Computed values

| crystal | space group | case | functional | result |
|---|---|---|---|---|
| magnesium aluminate spinel | - | Ag_Mg | DD-RSH-CAM | distance from the Ag atom to its nearest neighbour, O (charge -1) 2.13 Å; displacement of the Ag atom from the lattice site (charge -1) 0.00 Å |
| Dy2O3 | #206 | substitutional Ag on the Dy site, at the 8a Wyckoff position with 6 O nearest neighbours, average distance 2.28 Å | HSE06 | distance from the Ag atom to its nearest neighbour, O (charge +2) 2.03 Å; displacement of the Ag atom from the lattice site (charge +2) 0.00 Å; distance from the Ag atom to its nearest neighbour, O (charge +1) 2.05 Å; displacement of the Ag atom from the lattice site (charge +1) 0.00 Å; distance from the Ag atom to its nearest neighbour, O (charge 0) 2.24 Å; displacement of the Ag atom from the lattice site (charge 0) 0.00 Å |